Q: What does PET-OMat-S (machine-learned potential) give for CoCuAl3 [I4mm] (remark: doubtful: it relaxed to a cell whose proportions differ from the given one's by over 8%)?
A: The V/N is 13.2 Å^3/atom.